S₂Se₂TaZr (Pm)
functional: rev-vdW-DF2
formation energy from the elements: -1.2 eV atom⁻¹